Calculated properties

r²SCAN-D4//ωB97X-D3(BJ) predicts that the gas-phase dissociation CuCp(OH2) → CuCp + H2O (remark: not checked against measurements) has a bond cleavage energy at 0 K of 1.03 eV.